Simulation summary

Crystal & Space group & Case & Method & Remark & Result \\
\hline
amorphous In-Ga-Zn-O (In:Ga:Zn = 2:3:1) & - & In atom (neighbours O at 2.09, 2.14, 2.16, 2.21 and 2.47 Å; H at 1.96 Å; nearest metal Zn at 2.97 Å; 1.96 Å from the defect) at interstitial H (charge -1; as H on metal; nearest metals In at 2.0 Å, In at 2.0 Å, Ga at 2.6 Å, Zn at 3.2 Å and In at 3.3 Å) & HSE06 ΔSCF on r2SCAN geometries & not checked against measurements; a learned potential made the glass; usually not the lowest form at this charge; without the cell's charged background, about 0.2 eV higher per unit of positive charge & In 3d XPS binding energy shift vs. the mean over In atoms in the defect-free film -0.19 eV \\
wurtzite-structure Zn0.67Mg0.33O with 8.33% cation-site occupancy by scandium and 4.17% charge-compensating metal-site vacancies & - & zero external stress, single Zn26Mg16Sc4O48 SQS cell, lowest-lying free (unconstrained) switching path found, 48-f.u. cell & r2SCAN+rVV10 & not checked against measurements; its saddle is one of uniform reversal & energy barrier for polarization reversal 16.8 meV per formula unit \\
gas-phase reaction NiF2 → NiF + F & - & - & a collision-limit estimate on CCSD(T)//PBE0-D3(BJ) & not checked against measurements; the program warned about an electronic state; a large T1 diagnostic & upper bound on log10(k∞/s⁻¹) at 200 °C -39.4; upper bound on log10(k∞/s⁻¹) at 300 °C -29.6; upper bound on log10(k∞/s⁻¹) at 400 °C -22.7 \\
bare Cu(111) slab & - & I atom (bonded to 3 Cu of the surface; one of 3 alike) of reacted GaI3 (split into GaI (on Cu) and 2 × I (on Cu)), surface coverage 1.14 nm⁻² & r2SCAN ΔSCF on r2SCAN+rVV10 geometries & its lab check passed, but had no case like this; other products may be lower & E_B(I 3d5/2) (E_F = 0, calibrated to one experimental line) 619.37 eV \\
a-InGaO (In:Ga = 1:2) & - & O atom (neighbours Ga at 1.92 Å (which has 4 O), In at 2.11 Å (5 O), In at 2.14 Å (6 O), Ga at 2.23 Å (6 O)), defect-free, melt-quenched sample 2, broadened by 1 eV, energy scale aligned to the experimental peak of ZnO & r2SCAN with a full core hole & such values missed their lab check; a learned potential made the glass & O K-edge onset energy (σ = 0.25 Mb) 532.31 eV; absorption-weighted mean photon energy ⟨E⟩ at the O K edge from 528 to 548 eV 538.72 eV; oxygen K-edge absorption peak energy (1st of 3 peaks) 533.8 eV; energy of the 2nd of 3 maxima in the oxygen K-edge X-ray absorption spectrum 538.3 eV; O K-edge photoabsorption peak location (no. 3 of 3) 545.0 eV \\
H2 adsorbed on O-precovered (22.3 nm⁻²) Al-terminated RuAl(100) & - & simulation cell of 1.07 nm² in the surface plane & rev-vdW-DF2 & the surface itself rearranges; may include a further rebuilding of the surface & adsorbate H–H bond length 0.75 Å \\
reaction Co(acac)2* → Co(CH3C(O)CHC(CH2)O)(acac)* + H* on Co/Si-terminated CoSi(100) precovered with 5.1 CH3 per nm² & - & 1.56 nm² cell, acac: acetylacetonate & rev-vdW-DF2 & this method missed its lab check on clean surfaces' barriers & reaction barrier measured from the adsorbed reactant 0.95 eV \\
HfO2 (amorphous, 6.7 surface F per nm²) & - & surface Hf atom (bonded to 7 O, and to Cl of the adsorbate; 3.8 Å below the adsorbate-free surface's top heavy atom) beside intact adsorbed BCl3, surface coverage 0.84 nm⁻² & r2SCAN ΔSCF on r2SCAN+rVV10 geometries & its lab check passed, but had no case like this; one small patch, and a learned potential made the glass; the surface is metastable, as it has a lower form; its calibration, in a metal, may not carry over; less sure for a transition metal in a compound & Hf 4f7/2 core-level binding energy (CLBE, from the surface's pre-adsorption vacuum level, aligned to one measured peak) 22.58 eV \\
hydroxylated rutile SnO2(110), with 4.7 terminal OH and 4.7 bridging OH per nm² & - & Ga atom (in C2H6Ga; bonded to 2 C, and to 2 O of the surface) of the adsorbed product of the step O-H* + GaMe3 → O-GaMe2* + CH4, coverage 0.78 per nm² & HSE06 ΔSCF on r2SCAN+rVV10 geometries & not checked against measurements; the product may have lower forms & chemical shift of the Ga 2p3/2 binding energy referenced to Ga bonded to 3 C in trimethylgallium (TMG) vapor -0.82 eV \\
Fe 6-atom cluster supported on TiN(111) with a complete O layer occupying the next layer of N sites & - & most favorable adsorption geometry found, cluster unreacted with the surface & RPBE & the same calculation in r2SCAN+rVV10 missed its lab check; an idealized termination & energy per atom to break the cluster up completely into isolated adatoms on the surface 0.41 eV; energy per atom relative to the bulk metal 1.56 eV; energy released per atom on forming the adsorbed cluster from free gas-phase atoms (positive if exothermic) 2.71 eV; ΔE of fission into supported clusters of size 4 and 2 1.91 eV \\
Si(110), with one H on each top Si atom, then modified (added H: 1.6 per nm²) & - & recoil ejection of SiH2 from the surface, kick along the outward normal to the group SiH2 as a whole, which has 2 Si-Si bonds to the surface and whose Si lies 1.30 Å below the highest atom, 1.25 nm² cell at 0 K & DFT (r2SCAN) & Bader's method divides the host's own bonds unreliably & initial Bader charge of the Si recoil atom 1.33 e; average Bader charge on the bonded Si neighbours prior to recoil 0.55 e \\
Ta in fcc Rh (at the Σ3 (112)[1-10] STGB) & - & substituted for Rh, areal solute concentration 5.65 atoms/nm² & LAK + Landauer transport & the same calculation in r2SCAN missed its lab check on pure metals' clean boundaries; the solute hardly binds there; the solute's site lies off the boundary plane; may not be converged & solute contribution to the specific grain boundary resistance 0.318 fΩ m²; RA product 0.665 fΩ m²; mean probability of electron backscattering at the interface 60.8 %; G/A (Landauer) 0.9142 ×10¹⁵ S/m² \\
amorphous In-Zn oxide (In:Zn = 2:1) & - & O atom (neighbours In at 2.12 Å (which has 5 O), In at 2.13 Å (5 O), In at 2.42 Å (5 O), In at 2.49 Å (6 O); 2.44 Å from the defect) at an O vacancy (charge +2; the missing O was bonded to 4 In; nearest metals In at 2.4 Å, In at 2.4 Å, In at 2.7 Å, In at 2.9 Å and Zn at 3.6 Å), 1 eV broadening, energy scale calibrated to ZnO's measured peak & r2SCAN with half a core hole & such values missed their lab check; a learned potential made the glass & O K-edge onset energy (σ = 0.25 Mb) 530.63 eV; absorption-weighted mean photon energy ⟨E⟩ at the O K edge from 528 to 548 eV 537.88 eV; oxygen K-edge absorption peak energy (1st of 3 peaks) 532.7 eV; energy of the 2nd of 3 maxima in the oxygen K-edge X-ray absorption spectrum 538.2 eV; O K-edge photoabsorption peak location (no. 3 of 3) 544.2 eV \\
monoclinic HfO2(001) film on an amorphous SiO2 substrate & - & O atom (bonded to 4 Hf at 2.10 to 2.24 Å; 3.1 Å from the defect's centre; 2.6 Å into the monoclinic HfO2 from the interface) at an O vacancy (charge +2; 0.8 Å into the monoclinic HfO2 from the interface) in a stack & r2SCAN ΔSCF on HSE06 geometries & atoms' shifts narrowly missed their lab check; one small model of the interface & O 1s binding energy shift with respect to the average peak position within the monoclinic HfO2 without the defect 0.84 eV \\
Ir in place of one W atom 5.1 Å below the Si-terminated tetragonal WSi2(112) surface & - & - & RPBE on rescaled rev-vdW-DF2 geometries & the same calculation in rev-vdW-DF2 missed its lab check on pure metals & E_sub (Ir replacing W, solid Ir and W as references) 0.08 eV \\
amorphous In-Ga-Zn oxide (In:Ga:Zn = 3:2:1) & - & O atom (neighbours Ga at 1.80 Å (which has 4 O), In at 2.04 Å (5 O), In at 2.13 Å (4 O); 2.54 Å from the defect) at interstitial H (charge -1; as H on metal; nearest metals Zn at 1.8 Å, In at 1.9 Å, Ga at 2.6 Å, Ga at 3.0 Å and In at 3.0 Å) & DFT (r2SCAN) & not checked against measurements; a learned potential made the glass; usually not the lowest form at this charge; without the cell's charged background, about 0.2 eV higher per unit of positive charge; with the core hole its sign may differ & initial-state O 1s core-level binding energy shift relative to the O average in the defect-free film -0.23 eV; O 1s BE shift (initial state only, same atom, defective minus pristine) -0.32 eV \\
Ir(111), with a quarter layer of O in fcc hollows (2×2) & - & O atom (in C3CoNO4; bonded to C and Co) of reacted Co(CO)3(NO) (split into C2CoNO3 (on Ir) and CO (on Ir and O)), coverage 0.98 per nm² & r2SCAN ΔSCF on r2SCAN+rVV10 geometries & its lab check passed, but had no case like this; other products may be lower & E_B(O 1s) (E_F = 0, calibrated to one experimental line) 530.74 eV \\
hexagonal lanthanum oxide & P-3m1 & Al_{La}-H_{i} complex, charge -1, atom: Al with 4 O at 1.78 to 1.82 Å, part of the defect & DFT (r2SCAN) & - & Al Bader charge q (ground state) 2.45 e \\
single Ge-for-Ti substitution 3.8 Å under the mixed Si–Ti termination of Ti5Si3(0001) & - & - & r2SCAN+rVV10 on rescaled rev-vdW-DF2 geometries & the same calculation in rev-vdW-DF2 missed its lab check on pure metals; the slab may have a lower magnetic state & E_sub (Ge replacing Ti, solid Ge and Ti as references) 2.23 eV \\
a-GaZnO (Ga:Zn = 2:1) & - & Zn atom (bonded to 6 O; 3.92 Å from the defect) at an O vacancy with one H 2.5 Å away (charge -1; as H on metal; the missing O was bonded to 2 Ga and 2 Zn; the metals nearest to the vacant site are Zn at 1.6 Å, Ga at 2.1 Å, Ga at 2.2 Å, Zn at 2.4 Å and Ga at 3.6 Å) & DFT (r2SCAN) & such values missed their lab check; a learned potential made the glass; metals trap two of the electrons & electric quadrupole interaction constant C_Q(⁶⁷Zn) 6.1 MHz; EFG tensor asymmetry 0.71 \\
Zr-substitutional Fe in freestanding ML 1T-ZrSe2 & - & - & hybrid DFT (HSE06) & a carrier spreads over the cell; such sites, shapes and spins missed their lab check & shortest Fe–Se bond length, charge state 0 2.63 Å; net Bader charge of Fe in the 0 charge state 1.24 e \\
transition state of the gas-phase protolysis NiCp(NO) + N2H4 → Ni(NH2NH)(NO) + CpH & - & on the singlet potential energy surface & ωB97X-D3(BJ) & spin-contaminated & H-C distance (forming bond) 1.23 Å; Mayer bond index for the forming H-C bond 0.66 \\
the reaction MoO2Cl2* → MoOCl2* + O* on Mo(321) precovered with 16.2 B per nm² & - & 1.11 nm² cell & optB88-vdW//rev-vdW-DF2 & the same calculation in rev-vdW-DF2 missed its lab check on clean surfaces' barriers; the search may have missed a lower arrangement of the layer & energy of the activated complex relative to the reactant in the gas phase -2.32 eV; E_TS(covered) − E_TS(clean), both relative to the gas phase 3.49 eV \\
AlI3(ads) → AlI2(ads) + I(ads) on Me-amd-precovered (3.0 nm⁻²) Al/Ni-terminated NiAl(110) & - & 1.64 nm² cell, Me-amd: N,N'-dimethylacetamidinate & harmonic transition-state theory on optB88-vdW//rev-vdW-DF2 & the same calculation in rev-vdW-DF2 missed its lab check on clean surfaces' barriers; a pose with a barely broken bond is lower; an adsorbed state may be short-lived; it may split as it lands; no saddle, as the path falls straight to the products; may be too fast, as any rise to the separated fragments isn't counted & log₁₀ of the forward rate constant k_f (s⁻¹) at 200 °C 6.9; log₁₀ of the forward rate constant k_f (s⁻¹) at 300 °C 7.7; log₁₀ of the forward rate constant k_f (s⁻¹) at 400 °C 8.2 \\
bixbyite indium oxide & - & O_{i}-O_{i} complex, charge -2, C1 symmetry, local vibrational mode: the highest of 5, mainly a stretch of O-O & DFT (r2SCAN) & its lab check passed, but had no case like this & harmonic vibrational frequency 894 cm^-1; harmonic frequency calculated in the 80-atom host supercell with one k-point 900 cm^-1; harmonic wavenumber ν̃ of the doubly ¹⁸O-labelled defect (both ¹⁶O replaced) 869 cm^-1; ω_harm (¹⁶O → ¹⁸O at an O 1.50 Å from the defect O) 869 cm^-1 \\
rutile (titanium dioxide) & - & Pd_{Ti} center, charge +2, spin 1, about Cs symmetry, nucleus: Ti with 6 O at 1.82 to 2.18 Å, 2.18 Å from the atom with the most spin, mean of 2 alike & hybrid DFT (HSE06) & hardly checked against measurements for such a metal; a lower, rearranged state exists & ⁴⁷Ti isotropic hyperfine coupling constant 1.16 MHz; dipolar hyperfine constant T for ⁴⁷Ti (A∥ = a_iso + 2T) -0.05 MHz \\
amorphous In-Ga-Zn-O (In:Ga:Zn = 2:1:3) & - & O atom (neighbours Zn at 1.92 Å (which has 4 O), Zn at 2.00 Å (4 O), Zn at 2.16 Å (4 O), In at 2.16 Å (5 O); 2.33 Å from the defect) at an O vacancy holding one H (charge +1; as H on metal; the missing O was bonded to 3 In and 1 Zn; nearest metals In at 2.0 Å, Zn at 2.3 Å, In at 2.4 Å, In at 2.5 Å and Zn at 2.8 Å) & DFT (r2SCAN) & such values missed their lab check; a learned potential made the glass & NQCC C_Q for ¹⁷O 1.67 MHz; EFG tensor asymmetry 0.62 \\
amorphous In-Ga-Zn-O (In:Ga:Zn = 1:3:6) & - & O atom (bonded to 1 Ga and 2 Zn; 3.19 Å from the defect) at an O vacancy with one H 2.9 Å away (charge -1; as H on metal; the missing O was bonded to 1 Ga and 3 Zn; the metals nearest to the vacant site are Zn at 1.7 Å, Ga at 1.7 Å, Zn at 1.7 Å, Zn at 2.6 Å and Zn at 2.9 Å) & HSE06 on r2SCAN geometries & such values missed their lab check; a learned potential made the glass; metals trap two of the electrons, and in HSE06 such forms are almost never as stable as charge +1 & NQCC C_Q for ¹⁷O 4.53 MHz \\
bare β-Ga2O3(010) & - & surface O atom (bonded to 2 Ga, and to W of the adsorbate; 0.2 Å below the adsorbate-free surface's top heavy atom) beside reacted WF6 (split into F5W (on Ga and O) and F (on Ga)), coverage 0.73 per nm² & r2SCAN ΔSCF on r2SCAN+rVV10 geometries & its lab check passed, but had no case like this; the surface is metastable, as it has a lower form; other products may be lower & O 1s core-level binding energy (CLBE, from the surface's pre-adsorption vacuum level, aligned to one measured peak) 537.09 eV; O 1s chemical shift referenced to the substrate's own O 1s line 0.75 eV; initial-state part of BE(O 1s) − BE(substrate O 1s) 0.72 eV; relaxation contribution to the O 1s chemical shift with respect to the substrate peak 0.03 eV \\
polar orthorhombic (Pca21) Hf0.5Zr0.5O2 with Gd on 6.25% of the cation sites, Si on 3.12% of the cation sites and compensating vacancies on 1.56% of the O sites & - & stress-free, one quasi-random Zr15Hf14Gd2SiO63 cell, single domain, axis 1 the long one and 3 along the polarization as counted from fluorite & hybrid DFT (HSE06) & not checked against measurements & piezoelectric stress coefficient e33 -0.73 C/m²; piezoelectric stress coefficient e31 -1.09 C/m²; piezoelectric stress coefficient e32 -0.99 C/m²; piezoelectric stress coefficient e15 -0.07 C/m²; piezoelectric stress coefficient e24 0.62 C/m² \\
B-Nb2O5 & C2/c & interstitial Li & hybrid DFT (HSE06) & a lower state may be missing; a less sure level; may be too deep; the host's gap is unsure; this method missed its lab check & donor ionization energy (+/0) 0.06 eV \\
an N dangling bond (backed by two Ga and one Al) with added F near the interface of Si3N4 on the polar faces of Al0.25Ga0.75N & - & 1.1 Å into the Al0.25Ga0.75N from interface 2, the N face, (000-1), of Al0.25Ga0.75N against Si3N4 & DFT (r2SCAN) & one site in one model; the site was built around H, so may be tight; a lower structure may be missing; a nearby site is lower; a lower state of another sort isn't counted; not checked against measurements & energy gain on capture of a free F atom (positive if bound) without change of the charge state 0 2.64 eV; E_bind(F) (relative to the isolated atom, ε_F at the VBM of Al0.25Ga0.75N, positive if exothermic) 2.64 eV \\